When a substitutional carbon impurity at the nitrogen site (site 1 of 4) in alpha-silicon nitride (1 out of 16) is calculated with DFT (PBE), the unit-cell edge length a is 7.857 Å, the cell parameter along the c axis is 5.696 Å, the doped-site bond distance d_avg, averaged over the 3 nearest neighbours is 1.827 Å and the relative change in volume per atom is 1.437 %.
We ran DFT (r2SCAN) on SnSi2N4 in P21/m and found that its unit-cell edge length a is 7.962 Å, its b-axis lattice constant is 3.054 Å, its cell parameter along the c axis is 8.095 Å, its density is 4.457 g cm⁻³, its average distance from each atom to its closest neighbor is 1.767 Å and its interaxial angle β in the conventional cell is 119.0 deg.
We ran DFT (PBEsol) on As substituting for S in ReSTe in F-43m (12.5% As) and found that its unit-cell edge length a is 10.04 Å, its doped-site bond distance d_avg, averaged over the 3 nearest neighbours is 2.482 Å and its relative change in volume per atom is 0.019 %.
We ran DFT (PBE) on tantalum disilicide in Fddd and found that its unit-cell edge length a is 4.800 Å, its b-axis lattice constant is 8.532 Å and its cell parameter along the c axis is 8.662 Å.
We ran DFT (PBE) on a substitutional phosphorus impurity at the carbon site in HfNbC2 in P3m1 (1 out of 18) and found that its unit-cell edge length a is 3.243 Å, its cell parameter along the c axis is 5.330 Å, its doped-site bond distance d_avg, averaged over the 8 nearest neighbours is 2.461 Å and its relative change in volume per atom is 2.507 %.
We ran DFT (PBEsol) on a substitutional tantalum impurity at the niobium site (next to 2 C and 4 N) in Hf2Nb2CN3 in Pm (1 out of 8) and found that its unit-cell edge length a is 5.471 Å, its b-axis lattice constant is 3.150 Å, its cell parameter along the c axis is 5.473 Å, its doped-site bond distance d_avg, averaged over the 6 nearest neighbours is 2.212 Å and its relative change in volume per atom is -0.098 %.
We ran DFT (PBEsol) on HgZn3Se2Te2 in Pmm2 and found that its unit-cell edge length a is 4.211 Å, its b-axis lattice constant is 4.231 Å and its cell parameter along the c axis is 11.97 Å.
When HfTiN2 in Pmmn is calculated with DFT (r2SCAN), the unit-cell edge length a is 3.052 Å, the b-axis lattice constant is 5.286 Å and the cell parameter along the c axis is 5.251 Å.